## interfacial Bi at coincident Cu(001)/TiN(001), substituting for Cu 3.0 Å from the interface plane, one solute atom per 0.83 nm², matched at 13:9 surface cells, rotated by 33.7°, TiN strained by 1.5% and 1.5%
r2SCAN results
remark: not checked against measurements; an idealized interface, with no sites tried inside the TiN
segregation energy from a substitutional site in bulk Cu (negative if bound): -0.85 eV

## F at the Cu/TaN coincidence phase boundary, (111) plane of Cu against the N-terminated (0001) plane of WC-type TaN, 0.66 nm² of interface per solute atom, surface cell ratio 4:3, relative rotation 30°, residual TaN strain -0.6% / -0.6%
r2SCAN results
remark: not checked against measurements; an idealized interface, with no sites tried inside the TaN
segregation energy from a substitutional site in bulk Cu (negative if bound) (most stable site): -0.66 eV

## silicon at the Σ7 (321)[$\bar{1}$11] symmetric tilt grain boundary in fcc copper, Γ = 1/0.96 atoms/nm²
PBEsol results
remark: the same calculation in r2SCAN missed its lab check
segregation energy from a substitutional site in bulk Cu (negative if bound) (most stable site): -0.39 eV

## interfacial W at coincident Cu(111)/3C-SiC($\bar{1}$$\bar{1}$$\bar{1}$) (C-terminated), most compressed Cu site, solute density 1/0.72 nm⁻², coincidence cell 13:9, twist 13.9°, ε(SiC) = -1.4%, -1.4%
r2SCAN results
remark: not checked against measurements; an idealized interface, with no sites tried inside the SiC
segregation energy from a substitutional site in bulk Cu (negative if bound): -0.41 eV

## W at the coincidence interface of Cu(111) with Ti(0001), one solute atom per 0.66 nm², matched at 4:3 surface cells, rotated by 30°, Ti strained by -0.6% and -0.6%
RPBE results
remark: not checked against measurements; an idealized interface, with no sites tried inside the Ti
segregation energy from a substitutional site in bulk Cu (negative if bound) (most stable site): -0.76 eV

## Ru at the coincidence interface of Cu(111) with two sheets of 2H-MoS2, 1.04 nm² of interface per solute atom, surface cell ratio 19:12, relative rotation 6.6°, residual MoS$_2$ strain -0.2% / -0.2%
rev-vdW-DF2 results
remark: not checked against measurements; an idealized interface, with no sites tried inside the MoS2
segregation energy from a substitutional site in bulk Cu (negative if bound) (most stable site): -0.29 eV

## Nb at the Cu(111)/bcc Ta(110) coincidence interface, solute on the most compressed Cu site, 1 solute per 0.78 nm², 14:10 surface-cell match, 10.2° rotation, Ta strained 3.1% and -2.7%
r2SCAN results
remark: not checked against measurements; an idealized interface, with no sites tried inside the Ta
segregation energy from a substitutional site in bulk Cu (negative if bound): -0.12 eV

## zinc at the coincidence-lattice interface between Cu(111) and the N-terminated (000$\bar{1}$) face of wurtzite-structure AlN, 0.72 nm² of interface per solute atom, surface cell ratio 13:9, relative rotation 13.9°, residual AlN strain -2.2% / -2.2%
r2SCAN results
remark: not checked against measurements; an idealized interface, with no sites tried inside the AlN; the cell's two interfaces act on each other across the thin layer
segregation energy from a substitutional site in bulk Cu (negative if bound) (most stable site): -0.54 eV

## Pb segregant at the coincidence interface between Cu(111) and β-Si$_3$N$_4$(0001), 0.50 nm² of interface per solute atom, surface cell ratio 9:1, relative rotation 0°, residual Si$_3$N$_4$ strain -0.3% / -0.3%
r2SCAN results
remark: not checked against measurements; an idealized interface, with no sites tried inside the Si3N4
segregation energy from a substitutional site in bulk Cu (negative if bound) (most stable site): -0.82 eV

## W solute atom at a CSL interface of Cu(111) and Ru(0001), solute on the most compressed Cu site, 1 solute per 0.72 nm², 13:12 surface-cell match, 16.1° rotation, Ru strained -2.7% and -2.7%
r2SCAN results
remark: not checked against measurements; an idealized interface, with no sites tried inside the Ru
segregation energy from a substitutional site in bulk Cu (negative if bound): -0.19 eV